Computed values

tetragonal MgMnGe (space group P4/nmm, No. 129) / r²SCAN / total magnetic moment per atom: 0.00 μ_B/atom
trigonal AgHgNpCl6 (space group P312, No. 149) / r²SCAN+rVV10 / total magnetic moment per atom: 0.44 μ_B/atom
Tl3BiPu2Se6 (space group C2/m) / r²SCAN+rVV10 / total magnetic moment per atom: 0.00 μ_B/atom
Ca2Ni16Ga (space group R3m) / r²SCAN / total magnetic moment per atom: 0.43 μ_B/atom
cubic Rb2KMoF6 (space group Fm-3m, No. 225) / r²SCAN+U / total magnetic moment per atom: 0.30 μ_B/atom
triclinic C7H8CuIN2O (space group P-1, No. 2) / r²SCAN+rVV10 / total magnetic moment per atom: 0.00 μ_B/atom
ZnPaCl6 (space group C2/m) / r²SCAN+rVV10 / total magnetic moment per atom: 0.12 μ_B/atom
triclinic C16H28CuN4O14 (space group P-1, No. 2) / r²SCAN+rVV10 / total magnetic moment per atom: 0.02 μ_B/atom
Ti3Co4Ga (space group R-3m) / r²SCAN / total magnetic moment per atom: 0.38 μ_B/atom
hexagonal RuNb3S6 (space group P6_322, No. 182) / r²SCAN / total magnetic moment per atom: 0.00 μ_B/atom
rhombohedral La7ReBr12 (space group R-3, No. 148) / r²SCAN+rVV10 / total magnetic moment per atom: 0.05 μ_B/atom
Cs2AgCrCl6 double perovskite (space group Fm-3m, No. 225) / r²SCAN+U+rVV10 / total magnetic moment per atom: 0.00 μ_B/atom
tetragonal Ti5TaCo4 (space group P4/mmm, No. 123) / r²SCAN / total magnetic moment per atom: 0.33 μ_B/atom
triclinic Sr6Cr2RuO12 (space group P-1, No. 2) / r²SCAN+U / total magnetic moment per atom: 0.10 μ_B/atom
hexagonal EuCdPb (space group P6_3mc, No. 186) / r²SCAN / total magnetic moment per atom: 2.34 μ_B/atom
cubic HfCo4Au (space group F-43m, No. 216) / r²SCAN / total magnetic moment per atom: 1.04 μ_B/atom
tetragonal Fe2AlO4 (space group I-4m2, No. 119) / r²SCAN+U / total magnetic moment per atom: 0.00 μ_B/atom
CuMnSnS4 (space group Imma) / r²SCAN / total magnetic moment per atom: 0.57 μ_B/atom
Ca3Ni7Pt2 (space group R-3m) / r²SCAN / total magnetic moment per atom: 0.25 μ_B/atom
orthorhombic NpFeC2 (space group Amm2, No. 38) / r²SCAN / total magnetic moment per atom: 0.00 μ_B/atom
orthorhombic Sc5MgIn2 (space group Amm2, No. 38) / r²SCAN / total magnetic moment per atom: 0.32 μ_B/atom
trigonal NaTlNpBr6 (space group P-31c, No. 163) / r²SCAN+rVV10 / total magnetic moment per atom: 0.33 μ_B/atom
monoclinic In3NpCl7 (space group Cm, No. 8) / r²SCAN+U / total magnetic moment per atom: 0.27 μ_B/atom
tetragonal Rb5RuO4 (space group P4/nmm, No. 129) / r²SCAN+rVV10 / total magnetic moment per atom: 0.00 μ_B/atom